With PET-OMat-S (machine-learned potential), we obtain for Ru2MgCa2 [Immm] an atomic volume of 22.1 Å3/atom.